Calculated properties

With LAK on r2SCAN geometries, we obtain for an O atom (bonded to 1 In and 3 Zn; 2.31 Å from the defect) at an O vacancy with one H 2.3 Å away (charge -1; as H on metal; the missing O was bonded to 1 In and 4 Zn; the metals nearest to the vacant site are Zn at 1.5 Å, Zn at 1.7 Å, Zn at 2.0 Å, Zn at 2.4 Å and In at 2.4 Å) in In-Zn-O in the amorphous phase (In:Zn at. ratio 1:5) (remark: such values missed their lab check; a learned potential made the glass; it may ionize in a larger cell; metals trap two of the electrons, and in HSE06 such forms are almost never as stable as charge +1) a NQCC C_Q for ¹⁷O of 2.28 MHz.

With r²SCAN, we obtain for an O atom (bonded to 2 In and 1 Ga at 1.84 to 2.08 Å) in In-Ga-O in the amorphous phase (In:Ga at. ratio 2:1) (defect-free, melt-quenched sample 6) (remark: such values missed their lab check; a learned potential made the glass) a NQCC C_Q for ¹⁷O of 5.19 MHz and a ηQ of 0.64.